Simulation summary

Calculations on a parallel bilayer of WSi2N4 midway between AbBcBbA BcCaCcB and AbBcBbA CaAbAaC stacking (site order bottom to top, uppercase = anion, E_ext = D/ε0 along +z (up), fixed ions) with rev-vdW-DF2 (remark: not checked against measurements) yield an energy relative to AbBcBbA BcCaCcB stacking at -2 V/nm of 10.46 meV per unit cell, an energy relative to AbBcBbA BcCaCcB stacking at -1 V/nm of 11.03 meV per unit cell, an energy relative to AbBcBbA BcCaCcB stacking at -0.4 V/nm of 11.37 meV per unit cell, an energy relative to AbBcBbA BcCaCcB stacking at 0 V/nm of 11.60 meV per unit cell, an energy relative to AbBcBbA BcCaCcB stacking at 0.4 V/nm of 11.82 meV per unit cell and an energy relative to AbBcBbA BcCaCcB stacking at 1 V/nm of 12.16 meV per unit cell.